Calculated properties

| compound | system | theory | remark | result |
|---|---|---|---|---|
| the gas-phase dissociative ionization e⁻ + CdS → Cd + S⁺ + 2 e⁻ | - | PBE0-D3(BJ)//ωB97X-D3(BJ) | not checked against measurements | minimum energy thermochemically required for the reaction at 0 K 11.47 eV |
| bare W(110) versus amorphous Si3N4 with 4.3 NH2 and 4.3 NH per nm² | initial uptake of TaCl5 with no inhibitor, precursor at 10 Pa | transition-state theory on optB88-vdW//r2SCAN+rVV10 (no better than guessing on published processes) | r2SCAN+rVV10 missed its lab check on sticking probabilities; first steps on ideal surfaces, not a film's selectivity; one patch of a glass that a learned potential made; the slab has a lower form; this approach missed its lab check on selectivity; uptake on W(110) may be too high | decadic logarithm of the uptake rate ratio r(W(110))/r(Si3N4) at 250 °C 0.0; decadic logarithm of the uptake rate ratio r(W(110))/r(Si3N4) at 400 °C 0.0; decadic logarithm of the uptake rate ratio r(W(110))/r(Si3N4) at 550 °C 0.1 |